DFT results

When the wet-etch step in which aqueous H₂PO₄⁻ breaks the Ti-O bond of the TiO₂ cluster model Ti(OH)₃-OTi(OH)₃ (3 extra explicit H2O, [etchant] = 1 M, incoming ligand coordinates to the metal first) is calculated with LC-ωPBE-D3(BJ)/SMD//B3LYP-D4 (remark: this method missed its lab check; the change with temperature is unreliable; the metal has fewer neighbors than in many solids, so may react far more easily than its film; the metal may hold too few waters; ωB97M-V's barriers on metals are below measured ones; forms with a further bridge, which can be much lower, were left out), the log10 of the Eyring rate per bond in s⁻¹ (80 °C, 1 mol/L of etchant) is 4.4 and the log10 of the Eyring rate per bond in s⁻¹ (160 °C, 1 mol/L of etchant) is 5.8.
When the aqueous cleavage of the Si-O bond of SiF2-O in the ring SiF2O(SiH2O)3 (a cluster model of SiO2) by F⁻ (extra explicit waters: 3, etchant: 1 M, mechanism: associative) is calculated with ωB97M-V/C-PCM//B3LYP-D4 (remark: this method missed its lab check; the change with temperature is unreliable), the log10 of the Eyring rate per bond in s⁻¹ (80 °C, 1 mol/L of etchant) is 4.4.
We ran PBE0-D3(BJ)/SMD//B3LYP-D4 on the aqueous cleavage of the In-O bond of [In(OH)3-OSi(OH)3]⁻ (a cluster model of a silicate of In) by water (neat H₂O, hydrolytic route, 3 added explicit H₂O) (remark: this method missed its lab check; the change with temperature is unreliable; the metal has fewer neighbors than in many solids, so may react far more easily than its film; the metal may hold too few waters; ωB97M-V's barriers on metals are below measured ones; forms with a further bridge, which can be much lower, were left out) and found that its log10 of the Eyring rate per bond in s⁻¹ (80 °C, in pure water) is 8.7 and its log10 of the Eyring rate per bond in s⁻¹ (160 °C, in pure water) is 7.6.
When the aqueous oxidation of the Si-Ge bond of SiH2(GeH3)-GeH3 (a cluster model of SiGe) by HO2⁻ (3 further explicit waters, etchant at 1 mol/L, multistep oxidation) is calculated with ωB97M-V/C-PCM//B3LYP-D4 (remark: this method missed its lab check; the change with temperature is unreliable; ωB97M-V's barriers for Ge and SiGe are far above those from measured etch rates), the log10 of the Eyring rate per bond in s⁻¹ (80 °C, 1 mol/L of etchant) is 4.3.
When the wet-etch step in which aqueous HF₂⁻ breaks the Ge-Si bond of the SiGe cluster model GeH₂(SiH₃)-SiH₃ (reactants plus 3 explicit H2O, etchant conc. 1 M, direct non-adduct route) is calculated with PBE0-D3(BJ)/SMD//B3LYP-D4 (remark: this method missed its lab check; the change with temperature is unreliable; ωB97M-V's barriers for Ge and SiGe are far above those from measured etch rates), the log10 of the Eyring rate per bond in s⁻¹ (80 °C, 1 mol/L of etchant) is -12.9.
When the aqueous cleavage of the Si-Si bond of Si(SiH3)(PH2)(OH)-SiH3 (a cluster model of silicon with phosphorus) by HF (extra explicit waters: 3, etchant: 1 M, mechanism: associative) is calculated with PBE0-D3(BJ)/SMD//B3LYP-D4 (remark: this method missed its lab check; the change with temperature is unreliable), the log10 of the Eyring rate per bond in s⁻¹ (80 °C, 1 mol/L of etchant) is -2.6.
We ran r²SCAN-D4/SMD//B3LYP-D4 on silicon oxidation by aqueous H₂O₂ in the cluster approximation (Si-Si bond of Si(OH)₃-SiH₃) (stepwise oxidative pathway, 1 M etchant, 4 added explicit waters) (remark: this method missed its lab check; the change with temperature is unreliable) and found that its log10 of the Eyring rate per bond in s⁻¹ (80 °C, 1 mol/L of etchant) is 3.3.
We ran LC-ωPBE-D3(BJ)/SMD//B3LYP-D4 on the reaction of H₃PO₄ with Al(OH)₂(H₂O)–NHAl(OH)₂(H₂O) (model compound for AlN) that cleaves the Al–N linkage in aqueous solution (3 extra explicit H2O, [etchant] = 1 M, incoming ligand coordinates to the metal first) (remark: this method missed its lab check; the change with temperature is unreliable; the metal has fewer neighbors than in many solids, so may react far more easily than its film; the metal may hold too few waters; ωB97M-V's barriers on metals are below measured ones; forms with a further bridge, which can be much lower, were left out) and found that its log10 of the Eyring rate per bond in s⁻¹ (80 °C, 1 mol/L of etchant) is 4.5 and its log10 of the Eyring rate per bond in s⁻¹ (160 °C, 1 mol/L of etchant) is 6.3.
We ran PBE0-D3(BJ)/SMD//B3LYP-D4 on the aqueous oxidation of the Ge-Si bond of GeH3-SiH3 (a cluster model of SiGe) by H2O2 (3 further explicit waters, etchant at 1 mol/L, multistep oxidation) (remark: this method missed its lab check; the change with temperature is unreliable; ωB97M-V's barriers for Ge and SiGe are far above those from measured etch rates) and found that its log10 of the Eyring rate per bond in s⁻¹ (80 °C, 1 mol/L of etchant) is -6.6.
When the aqueous cleavage of the P-F bond of [PH(O)2-F]⁻ by acid hydrolysis with H3O⁺ (3 further explicit waters, etchant at 1 mol/L, associative path) is calculated with ωB97M-V/C-PCM//B3LYP-D4 (remark: this method missed its lab check; the change with temperature is unreliable; probably too high, as the hydronium must stay beside the bond), the log10 of the Eyring rate per bond in s⁻¹ (80 °C, 1 mol/L of etchant) is 0.5 and the log10 of the Eyring rate per bond in s⁻¹ (160 °C, 1 mol/L of etchant) is 0.9.
When the aqueous cleavage of the Si-O bond of Si(OH)F2-OH by OH⁻ (3 further explicit waters, etchant at 1 mol/L, associative path) is calculated with ωB97M-V/C-PCM//B3LYP-D4 (remark: this method missed its lab check; the change with temperature is unreliable), the log10 of the Eyring rate per bond in s⁻¹ (80 °C, 1 mol/L of etchant) is 2.8.
We ran r²SCAN-D4/SMD//B3LYP-D4 on the reaction of H₃PO₄ with VO(OH)₂–OVO(OH)₂ (model compound for V₂O₅) that cleaves the V–O linkage in aqueous solution (3 extra explicit H2O, [etchant] = 1 M, incoming ligand coordinates to the metal first) (remark: this method missed its lab check; the change with temperature is unreliable; the metal has fewer neighbors than in many solids, so may react far more easily than its film; the metal may hold too few waters; ωB97M-V's barriers on metals are below measured ones; forms with a further bridge, which can be much lower, were left out) and found that its log10 of the Eyring rate per bond in s⁻¹ (80 °C, 1 mol/L of etchant) is 4.4 and its log10 of the Eyring rate per bond in s⁻¹ (160 °C, 1 mol/L of etchant) is 3.8.
We ran ωB97M-V/C-PCM//B3LYP-D4 on the scission of the Si-N bond of Si(OH)₃-NH₂ (a Si3N4 model cluster) by HF₂⁻ in aqueous solution (extra explicit waters: 3, etchant: 1 M, mechanism: associative) (remark: this method missed its lab check; the change with temperature is unreliable; ωB97M-V's Si-N barriers are far below those from measured etch rates) and found that its log10 of the Eyring rate per bond in s⁻¹ (80 °C, 1 mol/L of etchant) is 5.6.
When the aqueous cleavage of the Si-O bond of Si(OH)3-OCH3 (a cluster model of deposited SiO2) by HF2⁻ (extra explicit waters: 3, etchant: 1 M, mechanism: associative) is calculated with r²SCAN-D4/SMD//B3LYP-D4 (remark: this method missed its lab check; the change with temperature is unreliable), the log10 of the Eyring rate per bond in s⁻¹ (80 °C, 1 mol/L of etchant) is 5.4.
When the attack of HF₂⁻(aq) that breaks the Y–O bond of Y(OH)₂(H₂O)-OSi(OH)₃ (a cluster representing yttrium silicate) (3 extra explicit H2O, [etchant] = 1 M, incoming ligand coordinates to the metal first) is calculated with r²SCAN-D4/SMD//B3LYP-D4 (remark: this method missed its lab check; the change with temperature is unreliable; the metal has fewer neighbors than in many solids, so may react far more easily than its film; the metal may hold too few waters; ωB97M-V's barriers on metals are below measured ones; forms with a further bridge, which can be much lower, were left out), the log10 of the Eyring rate per bond in s⁻¹ (80 °C, 1 mol/L of etchant) is 6.8.
We ran ωB97M-V/C-PCM//B3LYP-D4 on the cleavage of the Ge–H bond in Ge(OH)₃-H by aqueous HF (extra explicit waters: 3, etchant: 1 M, mechanism: associative) (remark: this method missed its lab check; the change with temperature is unreliable; ωB97M-V's barriers for Ge and SiGe are far above those from measured etch rates) and found that its log10 of the Eyring rate per bond in s⁻¹ (80 °C, 1 mol/L of etchant) is -5.9.
When the wet-etch step in which aqueous OH⁻ breaks the Si-Ge bond of the SiGe cluster model SiH₂(OH)-GeH₃ (extra explicit waters: 3, etchant: 1 M, mechanism: associative) is calculated with LC-ωPBE-D3(BJ)/SMD//B3LYP-D4 (remark: this method missed its lab check; the change with temperature is unreliable; ωB97M-V's barriers for Ge and SiGe are far above those from measured etch rates), the log10 of the Eyring rate per bond in s⁻¹ (80 °C, 1 mol/L of etchant) is 3.2.
When the Si(NHSiH₃)₂(OH)-NHSiH₃ + 2 HF reaction in water (Si–N cleavage, silicon nitride cluster model) (associative route in 1 M pre-associated etchant with 3 extra explicit solvent waters) is calculated with PBE0-D3(BJ)/SMD//B3LYP-D4 (remark: this method missed its lab check; the change with temperature is unreliable; ωB97M-V's Si-N barriers are far below those from measured etch rates), the log10 of the Eyring rate per bond in s⁻¹ (80 °C, 1 mol/L of preassociated etchant) is 3.9.
When the cleavage of the Ge–H bond in the germanium cluster model GeH(GeH₃)₂–H by H₃PO₄ in aqueous solution (reactants plus 3 explicit H2O, etchant conc. 1 M, direct non-adduct route) is calculated with ωB97M-V/C-PCM//B3LYP-D4 (remark: this method missed its lab check; the change with temperature is unreliable; ωB97M-V's barriers for Ge and SiGe are far above those from measured etch rates), the log10 of the Eyring rate per bond in s⁻¹ (80 °C, 1 mol/L of etchant) is -12.6 and the log10 of the Eyring rate per bond in s⁻¹ (160 °C, 1 mol/L of etchant) is -9.7.
When the aqueous cleavage of the Si-O bond of SiH3-OSiH3 (a cluster model of hydrogen silsesquioxane) by H3PO4 (3 further explicit waters, etchant at 1 mol/L, direct path with no adduct) is calculated with PBE0-D3(BJ)/SMD//B3LYP-D4 (remark: this method missed its lab check; the change with temperature is unreliable; a lower path may exist), the log10 of the Eyring rate per bond in s⁻¹ (80 °C, 1 mol/L of etchant) is 3.1 and the log10 of the Eyring rate per bond in s⁻¹ (160 °C, 1 mol/L of etchant) is 3.2.
When the aqueous oxidation of the Si-Si bond of Si(OH)3-SiH3 (a cluster model of silicon) by HOCl (3 further explicit waters, etchant at 1 mol/L, one-step oxidation) is calculated with ωB97M-V/C-PCM//B3LYP-D4 (remark: this method missed its lab check; the change with temperature is unreliable), the log10 of the Eyring rate per bond in s⁻¹ (80 °C, 1 mol/L of etchant) is -0.4.
When the aqueous oxidation of the Si-Si bond of Si(SiH3)2(OH)-SiH3 (a cluster model of silicon) by H2O2 with H3O⁺ (+3 explicit H2O, [preassociated etchant] = 1 M, one-step oxidation) is calculated with LC-ωPBE-D3(BJ)/SMD//B3LYP-D4 (remark: this method missed its lab check; the change with temperature is unreliable), the log10 of the Eyring rate per bond in s⁻¹ (80 °C, 1 mol/L of preassociated etchant) is -9.2.
We ran r²SCAN-D4/SMD//B3LYP-D4 on the aqueous cleavage of the Si-O bond of Si(CH3)2F-OSiH3 (a cluster model of a low-k organosilicate) by HF (3 further explicit waters, etchant at 1 mol/L, associative path) (remark: this method missed its lab check; the change with temperature is unreliable) and found that its log10 of the Eyring rate per bond in s⁻¹ (80 °C, 1 mol/L of etchant) is 1.9.
When the reaction of HF with Si(OH)₃–NHBH₂ (model compound for SiBN) that cleaves the Si–N linkage in aqueous solution (extra explicit waters: 3, etchant: 1 M, mechanism: associative) is calculated with DLPNO-CCSD(T)/CBS//B3LYP-D4 plus ωB97M-V/SMD solvation (remark: this method missed its lab check; the change with temperature is unreliable; ωB97M-V's Si-N barriers are far below those from measured etch rates), the log10 of the Eyring rate per bond in s⁻¹ (80 °C, 1 mol/L of etchant) is -0.2.